formula; symmetry; theory; remark; heat of formation [eV per atom]; measured
AuGaGeSe2Te2; C2, monoclinic; MACE-MPA-0 (machine-learned potential); -; -0.3; -
NbO8Sc2Ta; C222, orthorhombic; DFT-PBEsol; -; -3.2; -
HfSTe; P3m1, trigonal; PBE+D3(BJ); -; -1.2; -
GaInTe2; P-6m2, hexagonal; PBE+D3(BJ); -; -0.3; -
Hf2S3Se5Sn2; Cm, monoclinic; r²SCAN+rVV10; doubtful: it includes the strain energy of another functional's geometry; -1.1; -
calcite-type ScBO3; R-3c; MACE-MPA-0 (machine-learned potential); -; -3.2; -
low quartz (O2Si); -; DFT (LDA); doubtful: it includes the strain energy of another functional's geometry; -3.2; formation enthalpy -910.94 kJ/mol, or -3.1471 eV/atom (alpha, 298 K)
Ba2Ca2O8RuTi; Amm2, orthorhombic; DFT-PBE; -; -2.5; -